Calculated properties

## Ba2MgMoO6 (Fm-3m)
r²SCAN+rVV10 results
net magnetization: 0.00 μ_B/atom

## Zr2As3Se (P4mm)
PBEsol results
net magnetization: 0.00 μ_B/atom

## monoclinic Sr<sub>4</sub>NiZn<sub>3</sub> (Pm)
r2SCAN results
remark: the magnetic order is undecided
net magnetization: 0.01 μ_B/atom

## monoclinic Sc<sub>6</sub>Se<sub>5</sub> (C2/m)
r2SCAN results
net magnetization: 0.00 μ_B/atom

## FeB (Cmcm)
r2SCAN results
net magnetization: 0.96 μ_B/atom
lab value: FeB (Pnma): saturation moment per atom = 0.56 μB (extrapolated to 0 K)

## tetragonal CaFe<sub>2</sub>Si<sub>2</sub> (I4/mmm)
r2SCAN results
net magnetization: 0.00 μ_B/atom

## Sc4PdZn3 (Im-3m)
r2SCAN results
net magnetization: 0.00 μ_B/atom

## orthorhombic ZrTa<sub>2</sub>C (Cmmm)
r2SCAN results
net magnetization: 0.00 μ_B/atom

## monoclinic HgZrS<sub>2</sub> (C2/m)
r²SCAN+rVV10 results
net magnetization: 0.00 μ_B/atom

## monoclinic CrAsS<sub>3</sub> (C2/m)
r²SCAN+rVV10 results
net magnetization: 0.60 μ_B/atom

## orthorhombic CsZnBr<sub>3</sub> (Pnma)
r²SCAN+rVV10 results
net magnetization: 0.00 μ_B/atom

## monoclinic Tl<sub>4</sub>SnS<sub>4</sub> (P2<sub>1</sub>/c)
HSE06 results
net magnetization: 0.00 μ_B/atom